Simulation summary

At the DFT (r2SCAN) level, a scheelite gadolinium niobate(001) slab (8.3 Å film) shows a magnetization M of 1.17 Bohr magnetons per atom.
At the DFT (PBEsol) level, barium iron niobium oxide (Ba<sub>3</sub>FeNb<sub>2</sub>O<sub>9</sub>) (space group P-3m1) shows a magnetization M of 0.27 Bohr magnetons per atom.
At the DFT-LDA level, the Mn-Pt-Fe compound MnPtFe<sub>10</sub> (space group P1) shows a magnetization M of 0.00 Bohr magnetons per atom.
According to BEEF-vdW, the (110) surface of Cr-Ru-Ir-Ga compound CrRuIrGa (space group F-43m) (10.5 Å film) (remark: not the ground state) has a magnetization M of 0.52 Bohr magnetons per atom.
According to DFT (PBEsol), cesium potassium nickel oxide (CsK<sub>3</sub>NiO<sub>4</sub>) (space group Cm) has a magnetization M of 0.22 Bohr magnetons per atom.
At the DFT (r2SCAN) level, the (001) surface of Ti-Ag-In compound TiAgIn (space group C2/m) (9.6 Å film) (remark: doubtful: a label or description may not fit the structure that was computed) shows a magnetization M of 0.48 Bohr magnetons per atom.
At the DFT (PBEsol) level, the (110) surface of Mn-Fe-Pd-Ni compound Mn<sub>2</sub>Fe<sub>2</sub>PdNi<sub>3</sub> (space group P4/mmm) (5.6 Å film) shows a magnetization M of 1.98 Bohr magnetons per atom.
At the hybrid DFT (HSE06) level, VTiNb<sub>2</sub>S<sub>6</sub>O<sub>2</sub> (space group C2/m) shows a magnetization M of 0.19 Bohr magnetons per atom.